Calculated properties

formula; space group; system; method; remark; result
GaSBr; Pmmn, No. 59; uniaxially strained by -3.6% along [010]; revPBE+D3; -; calculated band gap 1.33 eV
Zn2PCl; -; 2D sheet; PW91+SOC; doubtful; ionization potential 4.14 eV
Ga2AlN3; P63mc, No. 186; -; GGA-PBE; -; "density 5.066 g/cm³; mean distance to the nearest neighbour 1.935 Å; lattice constant a 3.188 Å; lattice constant c 15.53 Å; mean distance from the Ga site to its 4 nearest neighbours 1.962 Å"
Pb2Sn2S2TeSe; Pmm2, No. 25; +2% equibiaxial strain in (001); GGA-PBE; -; "energy relative to the unstrained cell 5.256 meV/atom; mean in-plane stress, positive in tension 1.423 GPa"
Fe2NiSi; F-43m; -; revPBE; -; "density of states within about 0.2 eV of the Fermi level 0.842 states/eV per atom; mean Fermi velocity 3.093 10⁵ m/s; spin polarisation near the Fermi level -47.90 %; largest spin moment on one atom 2.565 μB"
D022 TaAl3; I4/mmm; +2% uniaxial strain along [110], other dimensions held; DFT-LDA; -; "density of states within about 0.2 eV of the Fermi level 0.152 states/eV per atom; mean Fermi velocity 3.393 10⁵ m/s; energy relative to the unstrained cell 6.182 meV/atom; uniaxial stress, positive in tension 6.193 GPa"
PbAl2ZrO6; P4/mmm; -; GGA-PBE; -; electron effective mass 0.71 m_e
L10 MnGa; -; P = 6 GPa; GGA-PBE; -; "lattice constant a 2.688 Å; lattice constant c 3.587 Å; density 7.985 g/cm³; mean distance to the nearest neighbour 2.613 Å; shortest distance from Ga to its first shell of neighbours 2.613 Å; longest distance from Ga to its first shell of neighbours 2.688 Å"
KYF4; R-3m, No. 166; under +3% shear between [0001] and [1-100]; HSE06@PBE; -; calculated band gap 9.22 eV
LuTaO4; P-4m2; -; DFT-LDA; doubtful; electron effective mass 0.62 m_e
Bi5AsSe3Te3; P3m1; +3% biaxial strain in the (0001) plane; PBE+D3(BJ); -; strain normal to the (0001) plane -3.365 %
ordered Hf0.75Ti0.25S2; P2/m, No. 10; under biaxial strain of +1.5% in the (001) plane, other dimensions fixed; PBE+D3(BJ); -; "hole mass (harmonic mean over directions) 0.634 m_e; energy relative to the unstrained cell 4.634 meV/atom; mean in-plane stress, positive in tension 2.481 GPa"